Calculated properties

Crystal	Symmetry	Case	Functional	Remark	Result	measured
In5LaMn	#123	-0.5% (100) biaxial strain	rMS-RPBEl	-	electronic DOS in a window of about ±0.2 eV centered on the Fermi energy 0.540 states/eV per atom; DOS spin polarization near EF -17.88 %; highest spin moment of any atom 3.345 μB	-
B4Ti3V	#8	+0.75% [100] uniaxial strain	r2SCAN	-	electronic DOS in a window of about ±0.2 eV centered on the Fermi energy 0.449 states/eV per atom; strain energy 0.653 meV per atom; uniaxial tensile stress (negative in compression) 3.006 GPa	-
Ag5Co	#65	-	HSE06	not the ground state	electronic DOS in a window of about ±0.2 eV centered on the Fermi energy 0.222 states/eV per atom; DOS spin polarization near EF -0.10 %; highest spin moment of any atom 2.062 μB	-
NbPtTaTe6	#8	+3% (001) biaxial strain	vdW-DF-C09	-	electronic DOS in a window of about ±0.2 eV centered on the Fermi energy 0.286 states/eV per atom	-
Fe2PdAl2B2	Cmmm	-	HISS	-	electronic DOS in a window of about ±0.2 eV centered on the Fermi energy 0.165 states/eV per atom; DOS spin polarization near EF -3.28 %; highest spin moment of any atom 2.121 μB	-
OsRb3S4	#139	-	PBEsol	-	electronic DOS in a window of about ±0.2 eV centered on the Fermi energy 0.723 states/eV per atom; DOS spin polarization near EF 30.87 %; highest spin moment of any atom 0.405 μB	-
CrS	#194	+1.2% (0001) biaxial strain	r2SCAN	-	electronic DOS in a window of about ±0.2 eV centered on the Fermi energy 0.986 states/eV per atom; average vF 2.624 10⁵ m/s; highest spin moment of any atom 3.270 μB; element-resolved orbital moment for the most magnetic element -0.020 μB; strain energy 2.245 meV per atom; direction-averaged in-plane stress σip (positive for tension) 1.732 GPa	unstrained CrS (monoclinic, C2/c): ordered moment = 3.4 μB (for Cr, neutron diffraction)
FeMn2Si	#139	-	PBEsol	doubtful	electronic DOS in a window of about ±0.2 eV centered on the Fermi energy 0.854 states/eV per atom; DOS spin polarization near EF 88.25 %; highest spin moment of any atom 2.358 μB; magnetocrystalline anisotropy energy E_MCA (positive favors an easy axis) -0.012 meV per atom; magneto-crystalline anisotropy energy (MAE) per volume (positive values favour an easy axis) -0.183 MJ/m³; element-resolved orbital moment for the most magnetic element 0.006 μB	-
PuRh2Si2	I4/mmm	-	TASK	not the ground state	electronic DOS in a window of about ±0.2 eV centered on the Fermi energy 0.916 states/eV per atom; DOS spin polarization near EF 62.95 %; highest spin moment of any atom 5.331 μB	-
CrPt5	#65	-	PBEsol	-	electronic DOS in a window of about ±0.2 eV centered on the Fermi energy 1.357 states/eV per atom; DOS spin polarization near EF 39.69 %; highest spin moment of any atom 2.436 μB; element-resolved orbital moment for the most magnetic element 0.171 μB	-
Ti4TaC5	I4/m	at 10 GPa	r2SCAN	-	electronic DOS in a window of about ±0.2 eV centered on the Fermi energy 0.194 states/eV per atom	-
Pt2S2Se4Ta	#156	+2% [11-20] uniaxial strain	rev-vdW-DF2	-	electronic DOS in a window of about ±0.2 eV centered on the Fermi energy 0.297 states/eV per atom; strain energy 2.887 meV per atom; uniaxial tensile stress (negative in compression) 2.183 GPa	-
Ca2Se3Y	#164	-	r2SCAN	-	electronic DOS in a window of about ±0.2 eV centered on the Fermi energy 0.239 states/eV per atom; Voigt–Reuss–Hill shear modulus 40.68 GPa; E_VRH 99.94 GPa; second-order elastic constant C11 112.9 GPa; second-order elastic constant C12 30.15 GPa; second-order elastic constant C13 40.68 GPa	-
F4Nb	#139	+3% (001) biaxial strain	r2SCAN+D3(BJ)	doubtful: the average over energy may be far from the value at the Fermi level itself, and can even change the other way	electronic DOS in a window of about ±0.2 eV centered on the Fermi energy 0.360 states/eV per atom	-
FeMn4	#87	-	BLYP	-	electronic DOS in a window of about ±0.2 eV centered on the Fermi energy 1.550 states/eV per atom; DOS spin polarization near EF 42.65 %; highest spin moment of any atom 2.027 μB	-
TiFePtNi	P4mm	on the lattice of MnFePtNi	rSCAN	-	electronic DOS in a window of about ±0.2 eV centered on the Fermi energy 0.994 states/eV per atom; average vF 2.843 10⁵ m/s; DOS spin polarization near EF -54.42 %; highest spin moment of any atom 3.038 μB	-
AlCoCu	#107	under 8 GPa pressure	LDA	-	electronic DOS in a window of about ±0.2 eV centered on the Fermi energy 0.483 states/eV per atom; average vF 3.828 10⁵ m/s	-
Au2Ga2Mg2Sc	#166	-	MS2	-	electronic DOS in a window of about ±0.2 eV centered on the Fermi energy 0.336 states/eV per atom	-
CoFe2	#164	-	r2SCAN	-	electronic DOS in a window of about ±0.2 eV centered on the Fermi energy 0.366 states/eV per atom; average vF 6.404 10⁵ m/s; DOS spin polarization near EF -30.94 %; highest spin moment of any atom 2.850 μB; element-resolved orbital moment for the most magnetic element 0.054 μB	-
rock-salt CdO	-	-	r2SCAN	-	electronic DOS in a window of about ±0.2 eV centered on the Fermi energy 0.120 states/eV per atom	-
BiCu	#51	-	HSE06+D3(BJ)	-	electronic DOS in a window of about ±0.2 eV centered on the Fermi energy 0.239 states/eV per atom	-
Au4Mg3Nb	#123	-	OFR2	-	electronic DOS in a window of about ±0.2 eV centered on the Fermi energy 0.404 states/eV per atom	-
AsPZn	#156	-	HSE06	-	electronic DOS in a window of about ±0.2 eV centered on the Fermi energy 0.248 states/eV per atom; average vF 10.53 10⁵ m/s	-
Br5Cs2Rh	#123	-	SCAN+rVV10	doubtful	electronic DOS in a window of about ±0.2 eV centered on the Fermi energy 0.808 states/eV per atom	-